When initially bare anatase TiO2(101), after replacing 3.4 O per nm² by S (simulation cell with a 1.16 nm² cross-section parallel to the surface) is calculated with r2SCAN+rVV10, the highest occupied level of the slab's upper half (relative to vacuum) is -7.00 eV and the lowest unoccupied level of the slab's upper half (relative to vacuum) is -5.57 eV.
We ran r2SCAN+rVV10 on the reaction Si-H* + SiPh(OMe)3 → Si-SiPh(OMe)2* + MeOH (ligand exchange on a hydrogen-ended surface) on Si(100)-(2×1) with H-Si-Si-H surface dimers (cell cross-section 1.18 nm² parallel to the surface) and found that its length of the new Si-Si bond in the product is 2.35 Å.
We ran HISS on O vacancy in the vicinity of the a-Al<sub>2</sub>O<sub>3</sub>/a-HfO<sub>2</sub> interface (0.3 Å from interface 2 in a-Al<sub>2</sub>O<sub>3</sub>, coordinated by 1 Al and 2 Hf) (remark: one site in one model; a metastable level in HSE06; the same calculation in HSE06 missed its lab check) and found that its transition level above valence band of amorphous HfO2 (+1/0) is 3.92 eV.
When rs-Ga<sub>0.75</sub>Sc<sub>0.25</sub>N with 12.5 cation% Y (cell and ions relaxed to zero stress, single Ga<sub>30</sub>Sc<sub>12</sub>Y<sub>6</sub>N<sub>48</sub> SQS cell) is calculated with LDA (remark: the same calculation in r2SCAN+rVV10 missed its lab check), the energy relative to the wurtzite phase is 316.5 meV per formula unit.
We ran r2SCAN+rVV10 on monoclinic (P21/c) ZrO2 with La on 3.12% of the cation sites and F on 1.56% of the anion sites (stress-free, one quasi-random Zr31LaO63F cell) (remark: not checked against measurements) and found that its calculated band gap (counting any defect levels) is 4.17 eV.
We ran r2SCAN ΔSCF on an In atom (with a share of the trapped electrons; neighbours O at 2.07, 2.11 and 2.20 Å; nearest metal Zn at 2.63 Å; 4.41 Å from the defect) at interstitial H (charge -1; as a hydroxyl; nearest metals In at 2.5 Å, Zn at 2.6 Å, Ga at 2.6 Å, In at 2.6 Å and In at 3.0 Å) in amorphous indium gallium zinc oxide with an atomic ratio of In:Ga:Zn = 2:1:1 (remark: not checked against measurements; a learned potential made the glass; it may ionize in a larger cell; metals trap two of the electrons, and in HSE06 such forms are almost never as stable as charge +1; includes a lasting rearrangement of the glass; without the cell's charged background, about 0.2 eV higher per unit of positive charge) and found that its core-level In 3d binding-energy shift (relative to its element's mean in the defect-free film) is -0.88 eV.
We ran r2SCAN-D4/SMD//B3LYP-D4 with 12 explicit outer waters on the aqueous half-reaction [VOF4(H2O)]⁻ + e⁻ ⇌ [VOF4(H2O)]²⁻ (remark: the method's mean absolute error on like measurements is 0.30 V) and found that its standard reduction potential vs SHE is 0.48 V.
When Mg<sub>Al</sub>-Vac<sub>Al</sub> in α-Al<sub>2</sub>O<sub>3</sub> (charge -1, spin 1/2, about C1 symmetry, nucleus: Mg with 5 O at 1.90 to 2.07 Å, part of the defect, 3.74 Å from the atom with the most spin) is calculated with HSE06 (remark: the ground state is unsure), the quadrupole coupling eQVzz/h of ²⁵Mg is 10.3 MHz, the field-gradient asymmetry η is 0.16 and the net spin on the atom (in its Voronoi cell) is 0.000 electrons.
When interstitial Ni inside the layer in free-standing monolayer 1T-SnS2 is calculated with r2SCAN+rVV10 (remark: the same atoms are lower as another defect; a charge between them is left out, and may be lower; such values missed their lab check), the transition level above valence band (+2/0) is 0.32 eV, the transition level below conduction band (+2/0) is 1.63 eV and the transition level relative to the vacuum level (+2/0) is -6.79 eV.
We ran r2SCAN on cubic Ge in Fd-3m (pure shear stress on the (110) plane in the [001] direction) (remark: not checked against measurements) and found that its engineering shear strain at the peak stress is 28 %.
We ran PBEsol + transition-state theory with r2SCAN vibrations on the Ni adatom on Ni/Si-terminated δ-Ni2Si(001) (ideal cut, lowest-energy termination) (remark: the same calculation in r2SCAN missed its lab check on pure metals' adatoms; this ideal face wouldn't be stable in equilibrium) and found that its log10 of the defect's own diffusion coefficient in cm²/s at 300 °C (across [010]) is -12.1.
We ran HSE06+rVV10 on r2SCAN+rVV10 geometries on free-standing monolayer h-BN with a four-atom hole (one N and its three neighbours) whose 6 rim atoms are O-substituted, plus one adsorbed Pd atom (remark: not checked against measurements) and found that its barrier to pass through the sheet from where it lands is 0.09 eV.
When W-site Sn in free-standing 2H-WSe<sub>2</sub> single layer is calculated with HSE06 (remark: such sites, shapes and spins missed their lab check), the distance from the Sn atom to its nearest neighbour, Se (charge +1) is 2.66 Å, the Bader charge of the Sn atom (charge +1) is 1.35 e, the distance from the Sn atom to its nearest neighbour, Se (charge 0) is 2.63 Å, the Bader charge of the Sn atom (charge 0) is 1.38 e, the net spin moment (charge -1) is 1 μB and the distance from the Sn atom to its nearest neighbour, Se (charge -1) is 2.61 Å.
We ran r2SCAN with HSE06 band edges on the point defect Cu<sub>Zr</sub> in triclinic HfZrO<sub>4</sub> in P-1 (ordered phase of the alloy) (remark: the carriers may be the host's own; a charge may not be stable; a further charge may be stable; this method missed its lab check) and found that its highest stable charge is 3 e.
We ran LC-ωPBE-D3(BJ)/SMD//B3LYP-D4 on aqueous-phase Si–O bond scission in the SiO<sub>2</sub> model cluster Si(OH)<sub>2</sub>F-OSiH<sub>3</sub> by H2O with the assistance of ethylenediamine (EDA) (with 3 extra explicit water molecules and 1 M etchant, via an associative route other than the lowest route identified) (remark: this method missed its lab check) and found that its Gibbs energy barrier at 25 °C (largest rise from the reactants or any minimum reached first) is 49.4 kJ/mol.
We ran ωB97X-D3(BJ) on gaseous Ga(tBu)3⁻ (doublet, anion of: tris(tert-butyl)gallium) and found that its zero-point energy is 9.870 eV.
We ran ωB97M-V//ωB97X-D3(BJ) on gaseous Cr(PF3)⁻ (sextet, anion of: (trifluorophosphine)chromium) and found that its electronic energy of the octet relative to the sextet is 0.50 eV.
When the gas-phase dissociation AlMe2(tBu) → AlMe2 + tBu is calculated with r2SCAN-D4//ωB97X-D3(BJ) (remark: not checked against measurements), the bond dissociation energy at 0 K is 2.59 eV.
We ran r2SCAN + dilute-defect thermodynamics on the point defect Al<sub>Cu</sub> in trigonal Cu<sub>2</sub>Al<sub>3</sub> in P-3m1 (remark: not checked against measurements) and found that its effective (Arrhenius) formation energy at 300 °C (stoichiometric crystal) is 1.49 eV, its effective (Arrhenius) formation energy at 300 °C (0.2 at.% excess Al) is 1.25 eV and its effective (Arrhenius) formation energy at 300 °C (0.2 at.% excess Cu) is 1.65 eV.
We ran HSE06 on wurtzite Al<sub>0.75</sub>Sc<sub>0.25</sub>N with Be on 12.5% of the cation sites and compensating vacancies on 4.17% of the N sites (cell and ions relaxed to zero stress, single Al<sub>30</sub>Sc<sub>12</sub>Be<sub>6</sub>N<sub>46</sub> SQS cell) and found that its static permittivity perpendicular to c (at fixed strain) is 9.42 and its static permittivity along c (at fixed strain) is 21.43.
When the gas-phase dissociation Cr(acac)3 → Cr(acac)2 + acac (acac: acetylacetonato) is calculated with r2SCAN-D4//ωB97X-D3(BJ) (remark: not checked against measurements), the bond dissociation energy at 0 K is 3.61 eV.
When C<sub>2</sub>H<sub>6</sub> adsorbate on the silicon-terminated (111) face of TiSi<sub>2</sub> in the C54 structure is calculated with RPBE//rev-vdW-DF2 (remark: the same calculation in rev-vdW-DF2 missed its lab check), the adsorption energy (negative if bound) is 0.11 eV and the formation energy (against CH4(g) and H2(g)) is 0.93 eV.
When a Ga atom (bonded to 4 O; 3.50 Å from the defect) at an O vacancy (charge +2; the missing O was bonded to 2 In and 1 Zn; nearest metals Zn at 2.0 Å, In at 2.0 Å, In at 2.6 Å, Ga at 3.1 Å and Ga at 3.2 Å) in InGaZnO<sub>4</sub> (amorphous, quench rate = 270 K/ps) is calculated with r2SCAN (remark: not checked against measurements; a learned potential made the glass; without the cell's charged background, about 0.2 eV higher per unit of positive charge; with the core hole its sign may differ), the initial-state Ga 1s binding-energy shift (relative to its element's mean in the defect-free film) is -0.03 eV and the initial-state Ga 1s binding-energy shift (relative to the same atom without the defect) is 0.06 eV.
We ran ωB97M-V//r2SCAN+rVV10 with a CCSD(T) cluster correction on the etch step (*N)2Si(OH)2 + H2O(g) → (*N)Si(OH)3 + *NH (H2O breaking the Si-N back bond; once the site has reacted with 1 H2O; the site also has a dative bond to *NH2) on β-phase Si<sub>3</sub>N<sub>4</sub>(0001) with mixed surface termination, 6.0 NH<sub>2</sub> plus 6.0 NH per nm² (simulation cell with a 1.50 nm² cross-section parallel to the surface) (remark: r2SCAN+rVV10 missed its lab check on barriers; a higher saddle may lie on the way; a lower path may exist) and found that its activation barrier (from the adsorbed state) is 1.31 eV and its transition-state energy (relative to the separated reactants) is 0.76 eV.